At the r2SCAN level, substitutional Sb on the Si site (next to 4 Ni, 2 Rh and 4 Si) in Ni1 Rh1 Si2 [#99] (on 1 of 16 sublattice sites) shows an electronic DOS in a window of about ±0.4 eV centered on the Fermi energy of 0.311 states/eV per atom. According to HSE06, molybdenum (Mo) [#229] has an electronic DOS in a window of about ±0.4 eV centered on the Fermi energy of 0.441 states/eV per atom. According to optB86b-vdW, Al2 Co1 Hf1 [#123] has an electronic DOS in a window of about ±0.4 eV centered on the Fermi energy of 0.666 states/eV per atom, a spin polarization around the Fermi energy of -3.13 % and a max. atomic spin moment ms of 0.398 μB. According to r2SCAN, substitutional N on the O site in Cu3 O12 Ru4 [#204] (on 1 of 24 sublattice sites) has an electronic DOS in a window of about ±0.4 eV centered on the Fermi energy of 0.609 states/eV per atom.